DFT results

When a Ga atom (with a share of the trapped electrons; neighbours O at 1.94, 1.95 and 1.97 Å; nearest metal Zn at 2.44 Å; 1.47 Å from the defect) at an O vacancy holding one H (charge -1; as H on metal; the missing O was bonded to 3 In and 1 Ga; nearest metals Ga at 1.5 Å, Zn at 1.9 Å, Ga at 2.2 Å, Zn at 3.2 Å and Ga at 3.3 Å) in a-InGaZnO4 is calculated with r2SCAN ΔSCF (remark: not checked against measurements; a learned potential made the glass; metals trap two of the electrons, and in HSE06 such forms are almost never as stable as charge +1; without the cell's charged background, about 0.2 eV higher per unit of positive charge), the Ga 2p XPS binding energy shift vs. the mean over Ga atoms in the defect-free film is -0.23 eV.